Calculations on an O atom (bonded to 3 In and 1 Ga; 2.64 Å from the defect) at an O vacancy holding two H (charge +2; as one H on metal and a hydroxyl; the missing O was bonded to 1 In and 2 Ga; nearest metals Ga at 2.0 Å, Ga at 2.1 Å, In at 2.4 Å, In at 3.0 Å and Ga at 3.7 Å) in amorphous indium gallium oxide with an atomic In:Ga ratio of 2:1 with LAK on r²SCAN geometries (remark: such values missed their lab check; a learned potential made the glass; the sign means little, as η is near 1) yield an electric quadrupole coupling constant C_Q of the O-17 nucleus of 1.66 MHz. Calculations on N on O's site in HfZrO4 [Pc] (on the O site with 2 Hf + 1 Zr neighbours at a mean 2.11 Å, net spin 1 μB at charge 0 and 0 μB at charge -1, in a metastable form at charge -1) with HISS (remark: one charge is never the lowest (negative U); the host also self-traps holes; such values missed their lab check) yield a vertical transition energy for radiative hole capture, initial charge state -1 of 1.62 eV and a vertical excitation energy from the VBM to the defect level, initial charge state 0 of 4.29 eV. With PBE0-D3(BJ)/SMD//B3LYP-D4, we obtain for the aqueous oxidation of the Si-Si bond of SiH(SiH3)2-SiH3 (a cluster model of silicon) by H2O2 (6 further explicit waters, etchant at 1 mol/L, multistep oxidation) (remark: this method missed its lab check) a reactant-complex free energy at 25 °C, referenced to the free reactants of 33.1 kJ mol⁻¹, a free energy of activation from the separated reactants to the first transition state at 25 °C (Si–O bond formation with 2 hydrogen transfers) of 93.9 kJ mol⁻¹, an intermediate Gibbs free energy w.r.t. reactants at infinite separation (unbroken bond, 25 °C) of 87.2 kJ mol⁻¹, a TS2 free energy relative to the sum of the isolated reactants (Si-O forms as Si-Si and O-O break with H transfer, T = 25 °C) of 107.7 kJ mol⁻¹ and a Gibbs free energy change from the separated reactants to the product complex at 25 °C of -425.0 kJ mol⁻¹. Calculations on a recoiling W atom in WSe2 (2H polytype, bonded to 6 Se, 150-atom cell at 0 K, at r2SCAN+rVV10's lattice, kicked about 3° off [-1010], 38° from pointing at a bonded neighbour, on a line that passes 1.6 Å from the W atom 2.9 Å ahead, one trajectory after a recoil of 42.8 eV) with RPBE on r²SCAN geometries (remark: not checked against measurements) yield a total formation energy of the relaxed residual defects of 9.12 eV. With HSE06 on r²SCAN geometries, we obtain for an O atom (bonded to 1 In and 3 Zn; 3.99 Å from the defect) at interstitial H (charge -1; as H on metal; nearest metals Zn at 1.7 Å, Zn at 1.7 Å, Zn at 2.9 Å, Zn at 3.1 Å and Zn at 3.2 Å) in amorphous indium zinc oxide with an atomic In:Zn ratio of 1:5 (remark: such values missed their lab check; a learned potential made the glass; usually not the lowest form at this charge) an electric quadrupole coupling constant C_Q of the O-17 nucleus of 3.32 MHz. With r²SCAN, we obtain for an O atom (bonded to 2 Ga and 1 Zn; 3.33 Å from the defect) at interstitial H (charge +1; as a hydroxyl; nearest metals Ga at 2.5 Å, Ga at 2.5 Å, Zn at 2.9 Å, In at 3.0 Å and In at 4.0 Å) in amorphous mixed oxide of indium, gallium and zinc in the atomic proportions 1:2:1 (remark: not checked against measurements; a learned potential made the glass; includes a lasting rearrangement of the glass; without the cell's charged background, about 0.2 eV higher per unit of positive charge; with the core hole its sign may differ) an O 1s BE shift (initial state only) vs. mean O BE of the defect-free film of -0.20 eV and an initial-state oxygen 1s core-electron binding energy minus that of the same atom without the defect of -0.03 eV. Calculations on P GB diffusion in bcc Mo (along the Σ3(111)[1-10] STGB) with RPBE (remark: the same calculation in r2SCAN missed its lab check) yield a ΔE_sub of P relative to the most stable P state there of 0.03 eV and an energy of interstitial or interstitialcy P above the most favourable P configuration there of 0.00 eV. With r²SCAN+rVV10, we obtain for HCl-treated TiO2 anatase (001) (bare before treatment, 7.0 HCl/nm² adsorbed) (1.28 nm² cell) (remark: a rebuilt layer, which a real surface needn't reach; the starting surface has a lower form) a highest occupied energy level in the top half of the slab with respect to vacuum of -8.02 eV and a conduction band minimum of the slab's upper half relative to vacuum of -5.39 eV. Calculations on an O atom (bonded to 1 In, 2 Ga and 1 Zn; 2.41 Å from the defect) at an O vacancy with one H 2.1 Å away (charge -1; as H on metal; the missing O was bonded to 1 In and 2 Ga; the metals nearest to the vacant site are Ga at 1.6 Å, Ga at 1.6 Å, In at 2.3 Å, Ga at 3.5 Å and Ga at 3.8 Å) in amorphous mixed oxide of indium, gallium and zinc in the atomic proportions 2:3:1 with r²SCAN (remark: such values missed their lab check; a learned potential made the glass; metals trap two of the electrons, and in HSE06 such forms are almost never as stable as charge +1; the sign means little, as η is near 1) yield an electric quadrupole coupling constant C_Q of the O-17 nucleus of -1.70 MHz and an EFG asymmetry parameter η of 0.99. With optB88-vdW//rev-vdW-DF2, we obtain for hydrogen transfer from adsorbed CH2CHCHC to the Si-terminated HfSi(210) surface (b < c < a setting) to form adsorbed CHCHCHC (remark: not checked against measurements) a reaction energy relative to isolated adsorbed species, without coadsorbate interactions of 0.07 eV. Calculations on an O dangling bond (backed by two Hf) near the interface of amorphous HfO2 on monolayer MoS2 (1.5 Å into the amorphous HfO2 from interface 2, total charge 0, reaction: O-H + H′2 → O-H′ + HH′) with RPBE (remark: one path at one site in one model; may include a change elsewhere in the stack; not checked against measurements) yield a forward activation energy of 1.84 eV, an activation energy for the reverse reaction, Ea,r of 1.52 eV and a ΔE_rxn of 0.32 eV. With rev-vdW-DF2, we obtain for the band of the bend of OH bonded to Si (the higher in wavenumber of 2 such; one mode per cell) at the reacting site before the step Ta-O-H* + HfCl4 → Ta-O-HfCl3* + HCl (earlier: TaCl5 binds at O-H and loses Cl as HCl, then H2O replaces the grafted group's Cl with OH, releasing HCl (four times)) on α-cristobalite SiO2(101) with 4.9 single silanols per nm² (1.6 nm² cell) (remark: not checked against measurements) an infrared intensity per cell for polarization perpendicular to the surface of 33 km/mol. With harmonic transition-state theory on rev-vdW-DF2, we obtain for the reaction Al(CH3)2(Cp)* → Al(CH3)2* + (Cp)* on Al-terminated Ni2Al3(10-11) (remark: this method missed its lab check on barriers) a log10 kb (s⁻¹ per site, unit coverages) at 300 °C of 8.5 and a log10 of the reaction probability per gas-surface collision at 300 °C of 0.0. With HSE, we obtain for the Sn-Sr pair (Sn_{Hf}–Sr_{Hf}) in monoclinic HfO2 [P21/c, no. 14] (charge -1, spin 1/2, about C1 symmetry, nucleus: O with 3 Hf at 2.05 to 2.12 Å, 2.71 Å from the atom with the most spin) (remark: this charge is never the stable one) an oxygen-17 hyperfine interaction tensor eigenvalue closest to zero of -1.01 MHz, a ¹⁷O A-tensor eigenvalue of intermediate magnitude of -1.13 MHz, a principal component of A(¹⁷O) with the largest absolute value of -12.2 MHz and a core-polarization contribution to the ¹⁷O isotropic hyperfine coupling constant of 2.91 MHz. With r²SCAN+rVV10, we obtain for a C atom (bonded to 3 H and C; one of 4 alike) of intact adsorbed Hf(NEtMe)4 on unpassivated silicon (100) in the p(2×2) tilted-dimer structure (coverage 0.42 per nm²) an interatomic distance between bonded C and H atoms of 1.09 Å, a C-C bond distance of 1.53 Å and a height along the surface normal, measured from the adsorbate-free slab's topmost heavy atom of 4.9 Å. Calculations on an O atom (bonded to 3 In; 2.88 Å from the defect) at an O vacancy holding one H (charge -1; as H on metal; the missing O was bonded to 2 In and 2 Ga; nearest metals Ga at 2.3 Å, In at 2.3 Å, Ga at 2.5 Å, In at 2.7 Å and Ga at 2.8 Å) in amorphous In-Ga oxide (In:Ga = 1:1) with r²SCAN (remark: not checked against measurements; a learned potential made the glass; it may ionize in a larger cell; metals trap two of the electrons, and in HSE06 such forms are almost never as stable as charge +1; without the cell's charged background, about 0.2 eV higher per unit of positive charge; with the core hole its sign may differ) yield an O 1s BE shift (initial state only) vs. mean O BE of the defect-free film of -0.51 eV and an initial-state oxygen 1s core-electron binding energy minus that of the same atom without the defect of -0.15 eV. With r²SCAN, we obtain for vacancy-mediated Ag diffusion in NbB2 [P6/mmm, no. 191] (on Nb's site, paired with a vacancy of Nb) a Bader charge of Ag in the lowest-energy configuration of 0.24 e, a magnetic moment of Ag in the lowest-energy state of 0 μ_B, a relaxation volume in the lowest-energy state of -0.6 Å³, a shortest Ag-B distance in the lowest-energy state of 2.19 Å and a shortest Ag-Nb distance in the lowest-energy state of 2.85 Å. Calculations on the As-F pair (As_{Ge}–F_{O}) in rutile GeO2 [P42/mnm, no. 136] (charge +1, spin 1/2, about Cs symmetry) with r²SCAN on HSE06 geometries (remark: this charge is never the stable one) yield a total net spin on arsenic atoms of 0.33 electrons, a total net spin on fluorine atoms of 0.06 electrons, a total net spin on germanium atoms of 0.05 electrons and a total net spin on oxygen atoms of 0.55 electrons. Calculations on the V_W–N complex in W2C [P-31m, no. 162] with PBEsol on rescaled r²SCAN geometries (remark: not checked against measurements; the lowest interstitial has a host atom off its site, which may take a high barrier to reach; in the undisturbed crystal it would dissolve less, bind to vacancies more strongly and perhaps move faster) yield a log10 of the vacancy concentration per host atom required to trap 50% of the N at 100 °C of -12.6, a log10 of the vacancy concentration per host atom required to trap 50% of the N at 400 °C of -7.0 and a log10 of the vacancy concentration per host atom required to trap 50% of the N at 800 °C of -4.4. With rev-vdW-DF2//r²SCAN+rVV10, we obtain for SiH2(NEt2)2 adsorbed on bare β-Ga2O3(010) (coverage 0.49 per nm², reacted: split into SiC8H21N2 (on Ga and O) and H (on Ga), 1 Si-H bond opened) (remark: not checked against measurements; the surface is metastable, as it has a lower form; other products may be lower) an energy change on reactive adsorption of the gas-phase molecule (negative if exothermic) of -3.39 eV. Calculations on Pt_{i} migration in NiSi2 [Fm-3m, no. 225] with RPBE on r²SCAN geometries (remark: not checked against measurements) yield a 3D migration barrier of 2.10 eV and a formation energy of the highest transition state for Pt migration, referenced to bulk Pt of 2.84 eV. With HSE06 on r²SCAN geometries, we obtain for V_As at the Ga core of the perfect 60° dislocation in GaAs [F-43m, no. 216] (Burgers vector 1/2⟨110⟩, line along ⟨110⟩, glide plane (111), core structure: glide set, with a 5/7 ring and a single period, one defect per 16.0 Å of line) (remark: the same calculation in r2SCAN missed its lab check in Si; includes the potential of a charged line, which depends on the cell) a defect–dislocation binding energy at EF = EV + 0.17 eV, positive for attraction of 1.37 eV and a defect–dislocation binding energy at EF = EV + 1.08 eV, positive for attraction of 2.27 eV. With r²SCAN+rVV10, we obtain for a Cl atom (bonded to Mo; one of 2 alike) of intact adsorbed MoO2Cl2 on zinc-blende ZnS(110) surface with one H2S for every top-layer Zn, a third of them dissociated into SH and H (coverage 0.82 per nm²) (remark: the surface is metastable, as it has a lower form) an interatomic distance between bonded Cl and Mo atoms of 2.34 Å and a height along the surface normal, measured from the adsorbate-free slab's topmost heavy atom of 1.6 Å. Calculations on an O atom (bonded to 3 Ga at 1.84 to 1.89 Å) (the highest in coupling of 3 such) in amorphous indium gallium oxide with an atomic In:Ga ratio of 1:5 (defect-free, quenched sample 6) with LAK on r²SCAN geometries (remark: such values missed their lab check; a learned potential made the glass) yield an electric quadrupole coupling constant C_Q of the O-17 nucleus of 5.52 MHz.